Computed values

formula; case; theory; remark; ω_harm [1/cm]
Q³ α-cristobalite SiO2(101) surface (4.9 SiOH nm⁻²); gain peak (mostly the rock of CH3 bonded to N) in the infrared difference spectrum (after less before, reacting groups only, field normal to the surface, 20 cm-1 line width) of the step O-H* + Hf(NEtMe)4 → O-Hf(NEtMe)3* + HNEtMe, cell area 1.6 nm²; r2SCAN+rVV10; "such values missed their lab check in r2SCAN+rVV10; the product may have lower forms"; 1120
Si(001)-(2×1) slab with the remaining surface sites passivated by hydrogen; band of the umbrella of SiH3 bonded to Ge (one mode per cell) at the reacting site after the step SiH4(g) → SiH3* + H* (at the two atoms of one dimer (bare Ge and bare Ge)), cell area 2.4 nm²; PBEsol; the product may have lower forms; 801